| crystal | symmetry | functional | ion-clamped dielectric constant (r²SCAN) | experimental value |
|---|---|---|---|---|
| Li2V4O11 | C2, monoclinic | r2SCAN meta-GGA | 5.21 | - |
| 2H-BaNiO3 | P63/mmc | r2SCAN meta-GGA | 5.56 | - |
| In3SbSe6 | P-1, triclinic | r2SCAN meta-GGA | 8.44 | - |
| β-InSe | - | r2SCAN meta-GGA | 7.08 | electronic permittivity = 6.7 (β, in the basal plane, 298 K, Lorentz oscillator reflectance fit) |
| Pb2WO5 | C2/m, monoclinic | r2SCAN meta-GGA | 4.20 | - |
| CaPtTeO6 | P312, trigonal | r2SCAN meta-GGA | 4.25 | - |
| ZrTe4 | P21/m, monoclinic | r2SCAN meta-GGA | 16.32 | - |
| AgZn2InS4 | I-42m, tetragonal | r2SCAN meta-GGA | 5.99 | - |
| MgZn4O5 | Cmc21, orthorhombic | r2SCAN meta-GGA | 3.89 | - |
| Ag2CdSiS4 | Pmn21 | r2SCAN meta-GGA | 5.77 | - |
| kilchoanite (Ca3Si2O7) | - | r2SCAN meta-GGA | 2.81 | - |
| K2ZrTeO6 | Fm-3m | r2SCAN meta-GGA | 3.94 | - |
| AgAlTe2 | Ibam, orthorhombic | r2SCAN meta-GGA | 7.98 | - |
| AgHg2BSe4 | I-4, tetragonal | r2SCAN meta-GGA | 12.79 | - |
| AgCuGa2Te2Se2 | C2, monoclinic | r2SCAN meta-GGA | 10.01 | - |
| chalcopyrite CuBS2 | - | r2SCAN meta-GGA | 7.80 | - |
| Ca2Bi10O17 | P1 | r2SCAN meta-GGA | 5.40 | - |
| ZnGa4As4S | R3m, rhombohedral | r2SCAN meta-GGA | 10.08 | - |
| Cd2SnGeP4 | I-4, tetragonal | r2SCAN meta-GGA | 10.78 | - |
| YNb3O9 | P21/m, monoclinic | r2SCAN meta-GGA | 5.53 | - |
| kyanite (Al2SiO5) | P-1 | r2SCAN meta-GGA | 2.92 | - |
| RbLaSi(CN2)4 | I-4, tetragonal | r2SCAN meta-GGA | 3.13 | - |
| InAlS3 | P61, hexagonal | r2SCAN meta-GGA | 5.12 | - |
| Lu(SeO3)Cl | Pnma, orthorhombic | r2SCAN meta-GGA | 3.27 | - |
| Ba2Sr2CaTi5O15 | Pm, monoclinic | r2SCAN meta-GGA | 5.39 | - |
| BaSn3O4 | P-62c, hexagonal | r2SCAN meta-GGA | 5.65 | - |
| AgV3O8 | P21/m, monoclinic | r2SCAN meta-GGA | 6.14 | - |
| Ca4YO(BO3)3 | Cm | r2SCAN meta-GGA | 3.02 | - |
| Mg3MoO6 | R-3, rhombohedral | r2SCAN meta-GGA | 4.29 | - |
| Sc2(SeO3)3 | P63/m, hexagonal | r2SCAN meta-GGA | 3.35 | - |
| MgTe2O5 | Pbcn, orthorhombic | r2SCAN meta-GGA | 4.15 | - |
| K2SnAs2S6 | P-3, trigonal | r2SCAN meta-GGA | 5.63 | - |